Computed values

Q: What does PET-OMat-S (machine-learned potential) give for orthorhombic TbYAl8 intermetallic [Imm2, No. 44]?
A: The shear modulus (Hill average) is 47.14 GPa, the Young's modulus (Hill average) is 116.9 GPa, the highest zone-centre vibration of the computed cell is 359.0 cm⁻¹ and the energy of mixing from TbAl4 and YAl4 in the Imma structure is -0.007 meV/atom.

Q: What does PET-OMAD-S+D3(BJ) (machine-learned potential) give for rhombohedral InSbSeTe2 [R3m, No. 160]?
A: The shear modulus (Hill average) is 17.86 GPa, the Young's modulus (Hill average) is 48.20 GPa, the elastic constant C11 is 79.00 GPa, the elastic constant C12 is 39.07 GPa, the elastic constant C13 is 42.11 GPa and the elastic constant C33 is 75.95 GPa.

Q: What does PET-OMAD-S (machine-learned potential) give for hexagonal ordered Pd6ZrGe0.5Si1.5 [P-6, No. 174]?
A: The shear modulus (Hill average) is 39.58 GPa, the Young's modulus (Hill average) is 110.7 GPa, the elastic constant C11 is 243.8 GPa, the elastic constant C12 is 172.8 GPa, the elastic constant C13 is 154.3 GPa and the elastic constant C33 is 203.4 GPa.

Q: What does SevenNet-l3i5 (machine-learned potential) give for orthorhombic ordered Sn0.5Ge0.5O2 [Cmmm, No. 65]?
A: The shear modulus (Hill average) is 100.6 GPa and the Young's modulus (Hill average) is 256.6 GPa.

Task: estimate the PET-OMat-S (machine-learned potential) result for tetragonal MoGeSi [I4mm, No. 107].
Answer: shear modulus (Hill average) 140.4 GPa, Young's modulus (Hill average) 332.2 GPa, elastic constant C11 323.2 GPa, elastic constant C12 113.2 GPa, elastic constant C13 81.47 GPa and elastic constant C33 373.1 GPa

Q: What does PET-OMat-S (machine-learned potential) give for Al3AsSb2 [Imm2]?
A: The shear modulus (Hill average) is 31.27 GPa and the Young's modulus (Hill average) is 78.53 GPa.

Q: What does PET-MAD-S 1.6 (machine-learned potential) give for orthorhombic tungsten ruthenium oxide WRuO4 [Cmmm, No. 65]?
A: The shear modulus (Hill average) is 96.09 GPa and the Young's modulus (Hill average) is 253.6 GPa.

Q: What does PET-MAD-S 1.6 (machine-learned potential) give for tetragonal PtBi2 (platinum dibismuthide) [I4/mmm, No. 139]?
A: The shear modulus (Hill average) is 5.19 GPa, the Young's modulus (Hill average) is 14.96 GPa, the elastic constant C11 is 74.55 GPa, the elastic constant C12 is 51.81 GPa, the elastic constant C13 is 26.09 GPa and the elastic constant C33 is 50.19 GPa.

Task: estimate the PET-OMat-S (machine-learned potential) result for orthorhombic Rh2CoNiTi2Al2 [Cmmm, No. 65].
Answer: shear modulus (Hill average) 59.83 GPa, Young's modulus (Hill average) 160.6 GPa, highest zone-centre vibration of the computed cell 388.0 cm⁻¹, energy of mixing from Rh2CoNiAl4 and Rh2CoNiTi4 in the P4/mmm structure -24.95 meV/atom, Poisson's ratio (Hill average) 0.342 and longitudinal speed of sound in a polycrystal 5.876 km/s

Task: estimate the r²SCAN result for zinc-blende SiGe [F-43m].
Answer: shear modulus (Hill average) 62.86 GPa, Young's modulus (Hill average) 151.2 GPa, energy of mixing from Si and Ge in the Fd-3m structure 22.53 meV/atom, Poisson's ratio (Hill average) 0.203, longitudinal speed of sound in a polycrystal 6.581 km/s and transverse speed of sound in a polycrystal 4.017 km/s

Task: estimate the PET-OMat-S (machine-learned potential) result for monoclinic cobalt silver arsenide CoAgAs4 [P21/c, No. 14].
Answer: shear modulus (Hill average) 42.69 GPa, Young's modulus (Hill average) 111.2 GPa, Poisson's ratio (Hill average) 0.303, longitudinal speed of sound in a polycrystal 4.587 km/s, transverse speed of sound in a polycrystal 2.439 km/s and elastic Debye temperature 309.7 K

Task: estimate the Stillinger-Weber (force field) result for orthorhombic ordered Cd0.8Zn0.2S0.4Se0.6 [Imm2, No. 44].
Answer: shear modulus (Hill average) 34.82 GPa and Young's modulus (Hill average) 87.65 GPa

Q: What does PET-OMat-S (machine-learned potential) give for trigonal PdNiAl3 intermetallic [P3m1, No. 156]?
A: The shear modulus (Hill average) is 71.27 GPa, the Young's modulus (Hill average) is 180.2 GPa, the elastic constant C11 is 212.9 GPa, the elastic constant C12 is 86.97 GPa, the elastic constant C13 is 72.42 GPa and the elastic constant C33 is 258.1 GPa.

In experiments on Hg0.8Cd0.2Te (alloy, F-43m), the Young's modulus is 48.1 GPa (single crystal, (111) face, Bridgman-grown).
Task: estimate the PET-MAD-S 1.6+D3(BJ) (machine-learned potential) result for CdHg4Te5 [R3m].
Answer: shear modulus (Hill average) 9.23 GPa, Young's modulus (Hill average) 25.75 GPa, elastic constant C11 58.67 GPa, elastic constant C12 33.98 GPa, elastic constant C13 29.83 GPa and elastic constant C33 62.67 GPa

Task: estimate the SevenNet-l3i5 (machine-learned potential) result for tetragonal Sr2AlTaO6 (strontium aluminum tantalate) [P4/mcc, No. 124].
Answer: shear modulus (Hill average) 94.28 GPa, Young's modulus (Hill average) 237.9 GPa, elastic constant C11 290.4 GPa, elastic constant C12 73.80 GPa, elastic constant C13 114.4 GPa and elastic constant C33 320.1 GPa

Q: What does GGA-PBE give for TaVN2 [P-6m2]?
A: The shear modulus (Hill average) is 236.3 GPa, the Young's modulus (Hill average) is 570.3 GPa, the elastic constant C11 is 603.5 GPa, the elastic constant C12 is 182.8 GPa, the elastic constant C13 is 131.8 GPa and the elastic constant C33 is 832.0 GPa.

Task: estimate the PET-OMat-S (machine-learned potential) result for Si10C8SnGe [P1].
Answer: shear modulus (Hill average) 108.7 GPa, Young's modulus (Hill average) 263.4 GPa, highest zone-centre vibration of the computed cell 882.6 cm⁻¹ and energy of mixing from Si5C4Ge and Si5C4Sn in the Cm structure 2.376 meV/atom

Q: What does GGA-PBE give for monoclinic hafnium tin oxide HfSnO4 [C2/m, No. 12]?
A: The shear modulus (Hill average) is 46.22 GPa, the Young's modulus (Hill average) is 126.5 GPa, the Poisson's ratio (Hill average) is 0.368, the longitudinal speed of sound in a polycrystal is 5.632 km/s, the transverse speed of sound in a polycrystal is 2.572 km/s and the elastic Debye temperature is 355.5 K.

Q: What does PET-OMat-S (machine-learned potential) give for monoclinic Li4AsP3Se8 [Cm, No. 8]?
A: The shear modulus (Hill average) is 13.57 GPa, the Young's modulus (Hill average) is 32.65 GPa, the highest zone-centre vibration of the computed cell is 393.6 cm⁻¹, the energy of mixing from LiAsSe2 and LiPSe2 in the C2/m structure is 0.587 meV/atom, the Poisson's ratio (Hill average) is 0.203 and the longitudinal speed of sound in a polycrystal is 3.046 km/s.

Task: estimate the PET-OMat-S (machine-learned potential) result for tetragonal hafnium zirconium titanium nitride HfZrTiN3 [I4mm, No. 107].
Answer: shear modulus (Hill average) 137.6 GPa, Young's modulus (Hill average) 348.4 GPa, elastic constant C11 449.5 GPa, elastic constant C12 199.3 GPa, elastic constant C13 127.2 GPa and elastic constant C33 436.3 GPa

Q: What does MACE-MPA-0 (machine-learned potential) give for hexagonal strontium platinum gold arsenide Sr4Pt3AuAs4 [P63/mmc, No. 194]?
A: The shear modulus (Hill average) is 33.85 GPa, the Young's modulus (Hill average) is 87.67 GPa, the elastic constant C11 is 148.6 GPa, the elastic constant C12 is 77.86 GPa, the elastic constant C13 is 33.41 GPa and the elastic constant C33 is 92.08 GPa.

Task: estimate the MACE-MPA-0 (machine-learned potential) result for InGaSc2Al4O12 [P-1].
Answer: shear modulus (Hill average) 63.72 GPa, Young's modulus (Hill average) 166.2 GPa and highest zone-centre vibration of the computed cell 753.7 cm⁻¹

Q: What does PET-OMat-S (machine-learned potential) give for InW3 [Fm-3m]?
A: The shear modulus (Hill average) is 37.02 GPa, the Young's modulus (Hill average) is 105.3 GPa, the highest zone-centre vibration of the computed cell is 197.8 cm⁻¹ and the Poisson's ratio (Hill average) is 0.422.

Task: estimate the GGA-PBEsol result for orthorhombic ZrSiN2F2 [Fdd2, No. 43].
Answer: shear modulus (Hill average) 54.58 GPa, Young's modulus (Hill average) 145.3 GPa and hole mass (harmonic mean over directions) 1.650 m_e